Calculated properties

compound  space group  system  theory  E_f [eV per atom]  measured
C40 niobium disilicide  -  -  GGA-PBE  -0.56  formation enthalpy = -138.2 kJ/mol
molybdenum trichloride (MoCl₃)  P6₃/mcm  -  r²SCAN+rVV10  -1.16  MoCl3 (phase not stated): formation enthalpy = -92.5 kcal/mol (298 K)
InCuRb₂I₆  P1  -  r²SCAN+rVV10  -0.95  -
aluminium vanadate (AlVO₄)  C222₁  -  r²SCAN+U  -2.75  -
ScSmRb₂Se₄  R3̄m  -  r²SCAN+rVV10  -1.93  -
gadolinium sesquisulfide (Gd₂S₃)  Pnma  -  r²SCAN+rVV10  -2.39  -
CuK₅Sb₂  R3̄m  -  GGA-PBE  -0.37  -
PtLuAs  P6₃/mmc  -  r²SCAN  -1.26  -
SnB6O4N4  C2  -  r²SCAN  -1.72  -
Mn(NH3)2Br2  C2/m  -  r²SCAN+rVV10  -0.69  Mn(NH3)2Br2 (phase not stated): formation enthalpy = -154.7 kcal/mol (single crystal, 298.15 K)
CaSr₂TeO₆  C2/m  -  r²SCAN  -2.61  -
AlInBaSe₄  Ama2  -  r²SCAN+rVV10  -1.37  -
Gd₄KO₂N₃  P6₃/mmc  -  r²SCAN  -2.23  -
NiCs₂Se₆  C2/m  -  r²SCAN+rVV10  -0.57  -
cesium hexafluorotitanate (Cs₂TiF₆)  Fm3̄m  -  r²SCAN  -3.54  -
fergusonite terbium niobate  -  -  r²SCAN  -3.48  -
Rh₂Ru₄Ti₃Sb₃  P3̄m1  -  r²SCAN  -0.49  -
LaCsTe₄  P4/nbm  -  r²SCAN+rVV10  -1.22  -
Eu2BrClF2  Pmma  -  r²SCAN  -3.38  -
RhMn₂Sr₂Sb₄  P4mm  -  r²SCAN  -0.73  -
cesium platinide (Cs₂Pt)  P6₃/mmc  nonmagnetic calculation  GGA-PBE  0.01  -
VNaF₃  Pnma  -  r²SCAN+U  -3.01  -
Mg2MnH7  P42nm  no spin  r²SCAN  -0.22  -
GdAg2Zn  Fm-3m  -  r²SCAN  -0.17  -
ordered K₀.₅Li₀.₅F  Cmce  -  r²SCAN+rVV10  -3.05  -
NbOs  Pm-3m  -  GGA-PBE  -0.11  -
Bi₂CoTi₄  I4/mcm  -  r²SCAN  -0.33  -
TaRu  P4/mmm  -  GGA-PBE  -0.31  -
NiCoFe₂  Fm3̄m  -  GGA-PBE  0.02  -
TcMnBa₂O₆  P6̄m2  -  r²SCAN+U  -2.51  -
NiSr₂PoO₆  C2/m  -  r²SCAN+U  -1.99  -
RbPt2Ge2  I4/mmm  -  r²SCAN  -0.48  -